Simulation summary

r2SCAN predicts that interstitial H near SiO₂ on the (0001) and (000-1) faces of 4H-SiC (4.6 Å into the 4H-SiC from interface 1, the Si face, (0001), of 4H-SiC against SiO2, bonded to 1 C + 1 Si at charge +1, bonded to 3 Si at charge -1) (remark: one site in one model; a metastable level in HSE06; its depth differs with its charge; the same calculation in HSE06 missed its lab check) has a transition level above valence band of 4H-SiC (0/-1) of 0.92 eV.